DFT (PBEsol) predicts that Ge₄N₄OS (space group Cm) (-3% (001) biaxial strain) has a hole effective mass (harmonic mean over directions) of 2.275 mₑ.

DFT (PBE) predicts that SnSi₄C₅ (space group I-4m2) (+0.75% (100) biaxial strain) (remark: doubtful) has a hole effective mass (harmonic mean over directions) of 0.535 mₑ.

PBE+rVV10L predicts that a 2D sheet of WMoTe₄ (ε_biax = -1.2% in plane) has a hole effective mass (harmonic mean over directions) of 0.583 mₑ.

DFT (PBE) gives Mg₂GeSiN₄ (space group Pc) (+0.75% strain applied along the [010] axis) a hole effective mass (harmonic mean over directions) of 1.681 mₑ, a total energy per atom referenced to zero strain of 0.436 meV/atom and a uniaxial stress (tension positive) of 1.700 GPa.

DFT (PBEsol) predicts that double perovskite Ba₂YNbO₆ (+0.75% (001) biaxial strain) (remark: doubtful) has a hole effective mass (harmonic mean over directions) of 1.421 mₑ.

TPSS predicts that RbKNb2O6 (space group P4/mmm) (-1.6% uniaxial strain along [001]) (remark: doubtful) has a hole effective mass (harmonic mean over directions) of 1.431 mₑ.

r2SCAN+rVV10 predicts that In₄AlP₅ (space group R3m) (-2% strain applied along the [0001] axis) has a hole effective mass (harmonic mean over directions) of 0.230 mₑ.

GLLB-SC gives TiSi₂O₆ (space group C2) ((001) biaxial strain, ε∥ = -3%, ε⊥ = 0) a hole effective mass (harmonic mean over directions) of 3.461 mₑ.

DFT (r2SCAN) predicts that MgZnW₂O₈ (space group P2) (+2% (001) biaxial strain) has a hole effective mass (harmonic mean over directions) of 2.512 mₑ.

PW91 predicts that Cu₂InGaO₄ (space group P-3m1) (P = 3 GPa) (remark: doubtful) has a hole effective mass (harmonic mean over directions) of 2.957 mₑ.

DFT (PBEsol) gives Al₈P₇As (space group Cm) ((010) biaxial strain, ε∥ = +2%, ε⊥ = 0) (remark: doubtful) a hole effective mass (harmonic mean over directions) of 0.370 mₑ.

r2SCAN+D3(BJ) gives Ga₄Se₃S (space group P3m1) (-3% (0001) biaxial strain) a hole effective mass (harmonic mean over directions) of 0.410 mₑ, a total energy per atom referenced to zero strain of 19.35 meV/atom and a mean in-plane stress (negative in compression) of -4.494 GPa.